First-principles data

1. free-standing (001) slab of antipolar orthorhombic (Pbca) HfO$_{2}$ with 6 cation layers, indexed on a 10.0 × 5.2 × 5.0 Å cell, at +1.5% biaxial strain, bare: one-shot HSE06 on r2SCAN+rVV10 orbitals and geometries (remark: not checked against measurements; the k-mesh can miss a band edge) mean IE of the two faces 8.00 eV, E$_{vac}$ − E$_{CBM}$ averaged over both faces 2.82 eV, calculated E$_{g}$ (counting any surface states) 5.2 eV
2. unsupported 8-cation-layer ZrO$_{2}$ (101) slab cleaved from the tetragonal P42/nmc phase, indexed on a 3.6 × 3.6 × 5.2 Å cell, bare: one-shot HSE06 on r2SCAN+rVV10 orbitals and geometries (remark: not checked against measurements; the k-mesh can miss a band edge) mean IE of the two faces 7.88 eV, E$_{vac}$ − E$_{CBM}$ averaged over both faces 2.45 eV, calculated E$_{g}$ (counting any surface states) 5.4 eV
3. a free-standing (001) film of 6 cation layers cut from polar orthorhombic (Pca21) Hf0.5Zr0.5O2, polar axis c, Hf and Zr in alternate planes, with 1 × (O replaced by N on the positive face and H⁺ added on the negative face) per 26 Å² cell: r2SCAN+rVV10 (remark: not checked against measurements; sensitive to the arrangement of H; the k-mesh can miss a band edge) ionization energy at the positive polar face 7.41 eV, ionization potential (IP) of the negative polar face 5.88 eV, electron affinity (EA) on the face with positive polarisation charge 3.84 eV, electron affinity of the negative polar surface 2.31 eV, calculated E$_{g}$ (counting any surface states) 3.6 eV
4. substrate-free film of 6 cation layers cut parallel to (0001) from a wurtzite-type GaN crystal (P63mc), 2×2 cell, with 3 × (OH⁻ added on the positive face and H⁺ added on the negative face) per 35 Å² cell: one-shot HSE06 on r2SCAN+rVV10 orbitals and geometries (remark: this method missed its lab check; sensitive to the arrangement of H; the k-mesh can miss a band edge) bulk-referenced ionization potential of the positively polarized surface 7.53 eV, ionization energy from the bulk VBM at the negative polar surface 4.82 eV
5. a free-standing (11-20) film of 6 cation layers cut from α (corundum, R-3c) Al2O3, indexed on a 4.8 × 4.8 × 13.0 Å cell, with 4 HF taken up on each face per 36 Å² cell: r2SCAN+rVV10 (remark: not checked against measurements; some molecules are loosely bound and turn easily; sensitive to the arrangement of H; the k-mesh can miss a band edge) mean IE of the two faces 8.07 eV, E$_{vac}$ − E$_{CBM}$ averaged over both faces 1.11 eV, calculated E$_{g}$ (counting any surface states) 7.0 eV
6. free-standing rs-MgO(210) (bulk space group Fm-3m, thickness of 26 cation layers), bare: r2SCAN+rVV10 (remark: not checked against measurements; the k-mesh can miss a band edge) mean IE of the two faces 5.61 eV, E$_{vac}$ − E$_{CBM}$ averaged over both faces 1.73 eV, calculated E$_{g}$ (counting any surface states) 3.9 eV
7. a free-standing (-111) film of 6 cation layers cut from monoclinic (P21/c) HfO2, bare, doped with 1 Be for Hf and 1 O vacancy per 44 Å² cell, dopants in the middle layers: r2SCAN+rVV10 (remark: not checked against measurements; the k-mesh can miss a band edge) IP (surface with the higher vacuum level) 6.79 eV, ionisation energy I measured to the lower of the slab's two vacuum levels 6.41 eV, electron affinity χ on the side with the higher vacuum level 3.43 eV, lower-vacuum-level-side electron affinity 3.04 eV, calculated E$_{g}$ (counting any surface states) 3.4 eV
8. free-standing rutile (P42/mnm) TiO$_{2}$(101) slab with 6 cation layers, 2×1 cell, with 2 × (O added as a peroxide) on each face per 50 Å² cell: r2SCAN+rVV10 (remark: the same calculation in HSE06 missed its lab check; the k-mesh can miss a band edge) bulk-referenced ionization potential (average of the two surfaces) 7.37 eV